First-principles data

With r²SCAN, we obtain for TaW2N3 [P31c] an electronic density of states near the Fermi level (within about 0.4 eV) of 0.440 states/eV per atom. Calculations on the (001) facet of MgFe2O3 [I4/mmm] (film thickness 19.3 Å) with GGA-PBE (remark: doubtful: it includes the strain energy of another functional's geometry) yield a γ_surf of 0.7 J/m2.